Computed values

Mo1 O12 Y6 in R3̄, hole carriers
functional: HSE06 + spin-orbit coupling
highest power factor over relaxation time (300 K): 19 ×10¹⁰ W/(m K² s)
highest power factor over relaxation time (600 K): 22 ×10¹⁰ W/(m K² s)
highest power factor over relaxation time (900 K): 21 ×10¹⁰ W/(m K² s)

γ-eucryptite (LiAlSiO4) in Pc
functional: r²SCAN
isochoric specific heat at 298 K: 0.874 J/(g K)

O4 Te1 Zn1 in C2/c
functional: r²SCAN
mean phonon frequency (Zn): 171 cm-1
mean phonon frequency (Te): 252 cm-1
mean phonon frequency (O): 466 cm-1

WMn2B4 in Immm
functional: r²SCAN
percent change of axes for 1 percent of volume (a): 0.29
percent change of axes for 1 percent of volume (b): 0.38
percent change of axes for 1 percent of volume (c): 0.33